Simulation summary

At the DFT-PBEsol level, the band of the O-H stretch of hydrogen-bonded OH bonded to Si (the higher in wavenumber of 2 such; one mode per cell) at the reacting site after the step O-H* + SiMe2(NMe2)2 → O-SiMe(NMe2)2* + CH4 on (101)-oriented alpha-cristobalite SiO2 with 4.9 Q3 Si-OH surface sites per nm² (1.6 nm² surface cell) (remark: not checked against measurements; the product may have lower forms) shows an absolute IR intensity A per cell (E-field perpendicular to the surface) of 0.5 km/mol.

According to optB88-vdW//rev-vdW-DF2, Al(hfac) adsorbed on Ru(0001) (hfac: hexafluoroacetylacetonate) (remark: the same calculation in rev-vdW-DF2 missed its lab check) has an energy of formation from Al(s), H2O(g), CH4(g), HF(g) and H2(g) of 5.34 eV.

At the DFT-HSE06 level, Al on Hf's site next to a vacancy of O in monoclinic HfO2 [P21/c] (in its lowest form at each charge) (remark: not checked against measurements) shows an E_f(strained) − E_f(unstrained) for q = -1 at E_F = E_VBM, hydrostatic ΔV/V_0 = -1.5% of -92 meV, an E_f(strained) − E_f(unstrained) for q = -1 at E_F = E_VBM, hydrostatic ΔV/V_0 = +1.5% of 100 meV, an E_form(ε_biax = -2%) − E_form(ε_biax = 0), (001) plane, q = -1, E_F = E_V of -298 meV, an E_form(ε_biax = +2%) − E_form(ε_biax = 0), (001) plane, q = -1, E_F = E_V of 184 meV, a change in defect formation energy at -1% strain under uniaxial stress along [100], charge state -1, Fermi level at the VBM of 12 meV and a change in defect formation energy at +1% strain under uniaxial stress along [100], charge state -1, Fermi level at the VBM of -11 meV.

At the DFT-PBEsol level, B3-type GaN with Er at 4.17% cation-site occupancy (0 GPa, Ga46Er2N48 quasirandom supercell, single configuration) (remark: not checked against measurements) shows an a-axis length of 4.526 Å.

According to ωB97M-V//ωB97X-D3(BJ), the gas-phase ion-pair formation e⁻ + SiH3(OiPr) → SiH2(OiPr)⁺ + H⁻ + e⁻ (remark: not checked against measurements) has a thermochemical threshold E_th(0 K) of 9.84 eV.

According to B2GP-PLYP-D3(BJ)//ωB97X-D3(BJ), the gas-phase dissociative ionization e⁻ + InMe3(OMe2) → InMe2(OMe2) + CH3⁺ + 2 e⁻ (remark: not checked against measurements) has a thermochemical threshold E_th(0 K) of 12.54 eV.

According to HSE06//r2SCAN+rVV10, initially bare Si(100), with buckled dimers (p(2×2)), after adsorbing 10.2 Cl per nm² (1.18 nm² cell) (remark: a rebuilt layer, which a real surface needn't reach; r2SCAN+rVV10 missed its lab check on level shifts) has a valence band maximum of the slab relative to vacuum of -6.69 eV and a lowest unoccupied state of the slab, referenced to the vacuum level of -4.64 eV.

At the ωB97M-V//ωB97X-D3(BJ) level, gaseous ZrH2⁻ (doublet, anion of: zirconium dihydride) shows a ΔE_elec (quartet − doublet) of 0.21 eV.

At the DFT-r2SCAN level, a substitutional C impurity at the N site next to a substitutional C impurity at the N site in sinoite (Si2N2O) (charge +2, C1 symmetry, local vibrational mode: the 2nd highest of 2, mainly a stretch of Si-C, in a phonon gap) (remark: the structure may be metastable in r2SCAN; may lie within the host's longitudinal optical band) shows a fraction of the mode's kinetic energy on one of the two C atoms of the defect of 0.66, a kinetic energy fraction of the mode localized on a Si neighbor at 1.88 Å from the defect C of 0.17 and a kinetic energy fraction of the mode localized on a Si neighbor at 1.75 Å from the defect C of 0.04.

According to r2SCAN+rVV10, a C atom (in C11H13Hf; bonded to H, 2 C and Hf; one of 10 alike) of reacted HfCp2Me2 (split into C11H13Hf (on O) and CH3 (on Mo)) on Mo(110) with one threefold-site O atom per two top-layer Mo atoms (2×1 periodicity) (adsorbed at a surface density of 0.89 × 10¹⁴ per cm²) (remark: other products may be lower) has a bond length d(C-H) of 1.08 Å, a shortest C–C bond length of 1.40 Å, a maximum C–C bond length of 1.42 Å, a bond length d(C-Hf) of 2.56 Å and a height above the topmost non-hydrogen atom of the adsorbate-free surface of 2.6 Å.

At the DFT-PBEsol level, C atoms randomly occupying interstitial sites in cubic RhAl [#221] (concentration of 2.8 per 100 host sites) (remark: a cell changed shape, which a film might not allow) shows a typical C–C nearest-neighbor distance of 4.22 Å, a typical distance d(C–Al) to the closest Al atom of 1.88 Å, a typical distance d(C–Rh) to the closest Rh atom of 2.09 Å, a typical Al–Al nearest-neighbor distance of 2.93 Å, a typical distance d(Al–Rh) to the closest Rh atom of 2.55 Å and a typical Rh–Rh nearest-neighbor distance of 2.93 Å.

According to DFT-r2SCAN, an O atom (bonded to 2 In and 2 Zn; 2.60 Å from the defect) at interstitial H (charge -1; as a hydroxyl; nearest metals Ga at 2.3 Å, In at 2.8 Å, In at 2.9 Å, In at 3.2 Å and In at 3.3 Å) in glassy InGaZnO4 (remark: not checked against measurements; a learned potential made the glass; it may ionize in a larger cell; metals trap two of the electrons, and in HSE06 such forms are almost never as stable as charge +1; without the cell's charged background, about 0.2 eV higher per unit of positive charge; with the core hole its sign may differ) has an O 1s binding energy shift in the initial-state approximation, relative to the O mean in the pristine film of -0.21 eV and an initial-state ΔBE(O 1s) vs. the same atom without the defect of -0.61 eV.

According to DFT-HSE06, a Si vacancy near the SiO2/4H-SiC interface, with SiO2 on both polar faces (3.2 Å from interface 1 toward the 4H-SiC bulk, Si face (0001) of 4H-SiC in contact with SiO2, C-coordinated site, CN = 4) (remark: one site in one model; the defect moves or rebonds away from this site; this method missed its lab check) has an isotropic hyperfine constant a_iso for C-13 on the atom carrying the most spin, charge state 0 of 72.9 MHz.

At the PBE0-D3(BJ)//ωB97X-D3(BJ) level, the NCO⁻ + SeCl fragmentation channel in DEA to gaseous SeCl(NCO) (remark: not checked against measurements) shows a thermochemical threshold E_th(0 K) of -0.91 eV.

At the r2SCAN-D4//ωB97X-D3(BJ) level, the gas-phase dissociative ionization e⁻ + Mo(NtBu)2(NMe2) → Mo(NtBu)2⁺ + NMe2 + 2 e⁻ (remark: not checked against measurements) shows a thermochemical threshold E_th(0 K) of 9.63 eV.

According to ωB97M-V/SMD//B3LYP-D4, cleavage of the Si–O bond in Si(CH3)2F-OSiH3, a molecular model of low-k organosilicate glass, by aqueous HF + H3O⁺ (adduct-free direct pathway, 1 M etchant as a preformed complex, 3 added explicit waters) (remark: this method missed its lab check; the change with temperature is unreliable; a lower path may exist) has a Gibbs energy of activation at 80 °C taken as the largest increase from the reactants or any preceding minimum of 98.0 kJ/mol and a log10(k_Eyring/s⁻¹) per bond at 80 °C with 1 mol/L pre-associated etchant of -1.6.